Task: estimate the ωB97X-D3(BJ) result for gaseous Fe(CO)(NO)⁻ (singlet, anion of: carbonyl(nitrosyl)iron).
Answer: Fe partial atomic charge (Hirshfeld) -0.10 e, Hirshfeld charge on the CO ligand -0.46 e and Hirshfeld charge on the nitrosyl ligand -0.45 e

Q: What does ωB97X-D3(BJ) give for gaseous FeOBr2⁻ (sextet, anion of: dibromooxoiron)?
A: The Fe partial atomic charge (Hirshfeld) is 0.32 e, the O partial atomic charge (Hirshfeld) is -0.49 e, the Hirshfeld charge q(Br) per atom is -0.42 e, the spin population (Hirshfeld) of the iron atom is 3.92, the spin population (Hirshfeld) of the oxygen atom is 0.80 and the Hirshfeld spin population on each Br atom is 0.14.

Q: What does ωB97X-D3(BJ) give for gaseous Fe(CO)4(SMe2)⁻ (doublet, in loosely held pieces, anion of: tetracarbonyl(dimethyl sulfide)iron)?
A: The Fe partial atomic charge (Hirshfeld) is -0.15 e and the spin population (Hirshfeld) of the iron atom is 0.82.

Task: estimate the ωB97X-D3(BJ) result for gaseous FeCl(CO)4⁻ (singlet, anion of: tetracarbonylchloroiron).
Answer: Fe partial atomic charge (Hirshfeld) -0.13 e, Cl partial atomic charge (Hirshfeld) -0.37 e, lowest net charge of one carbonyl ligand from Hirshfeld population analysis -0.13 e and highest q_Hirshfeld among the carbonyl ligands -0.11 e

Task: estimate the ωB97X-D3(BJ) result for gaseous FeI(CO)3⁺ (quintet, cation of: tricarbonyliodoiron) (remark: a ground state's spin is unsure).
Answer: Fe partial atomic charge (Hirshfeld) 0.32 e, I partial atomic charge (Hirshfeld) -0.01 e, lowest net charge of one carbonyl ligand from Hirshfeld population analysis 0.21 e, highest q_Hirshfeld among the carbonyl ligands 0.24 e, spin population (Hirshfeld) of the iron atom 3.46 and spin population (Hirshfeld) of the iodine atom 0.37

Task: estimate the ωB97X-D3(BJ) result for gaseous FeF(CO)2⁻ (triplet, anion of: dicarbonylfluoroiron).
Answer: Fe partial atomic charge (Hirshfeld) 0.04 e, F partial atomic charge (Hirshfeld) -0.43 e, q_Hirshfeld per CO ligand -0.30 e, spin population (Hirshfeld) of the iron atom 2.50, spin population (Hirshfeld) of the fluorine atom 0.08 and Hirshfeld-integrated spin density on each CO fragment -0.29

Task: estimate the ωB97X-D3(BJ) result for gaseous FeI2(CO)2⁺ (quartet, rearranged, cation of: dicarbonyldiiodoiron).
Answer: Fe partial atomic charge (Hirshfeld) 0.27 e, Hirshfeld charge q(I) per atom 0.13 e, spin population (Hirshfeld) of the iron atom 3.46 and Hirshfeld spin population on each I atom -0.28

Task: estimate the ωB97X-D3(BJ) result for gaseous FeCl2(CO)2⁺ (sextet, cation of: dicarbonyldichloroiron) (remark: a ground state's spin is unsure).
Answer: Fe partial atomic charge (Hirshfeld) 0.50 e, Hirshfeld charge q(Cl) per atom -0.03 e, q_Hirshfeld per CO ligand 0.28 e, spin population (Hirshfeld) of the iron atom 3.96, Hirshfeld spin population on each Cl atom 0.44 and Hirshfeld-integrated spin density on each CO fragment 0.08